Calculated properties

Compound, Symmetry, Functional, Elastic constant C33 [GPa], Elastic constant C44 [GPa], Poisson's ratio (Hill average)
V2Te, P4/nmm, vdW-DF3-opt2, 82.35, 11.90, 0.324